clean (0001) facet of Ru, tricarbonyl(1,3-cyclohexadiene)ruthenium adsorbed on a full inhibitor layer of acetic acid (bound by AcOH → C2H3O2* + ½ H2; 7.6 per nm²), 1.57 nm² supercell; r2SCAN+rVV10; minimum distance between hydrogen atoms of the molecule and hydrogen atoms of the inhibitors: 2.27 Å; vertical distance of the precursor's Ru above the undisturbed layer's highest heavy atom: 4.3 Å; total Bader charge of the adsorbed molecule: -0.01 e